Calculations on tetragonal Pr$_{4}$NdN$_{5}$ (I4) with DFT-r2SCAN yield a mean electron effective mass of 0.11 electron masses. Calculations on triclinic Cs$_{2}$Al$_{2}$O(AsO$_{4}$)$_{2}$ (P$\bar{1}$) with DFT-r2SCAN yield a mean electron effective mass of 0.49 electron masses. Calculations on tetragonal Na$_{2}$BaTiSe$_{4}$ (I$\bar{4}$2m) with r²SCAN+rVV10 yield a mean electron effective mass of 1.80 electron masses. With r²SCAN+rVV10, we obtain for tetragonal Fr$_{2}$IF (P4/nmm) a mean electron effective mass of 0.34 electron masses.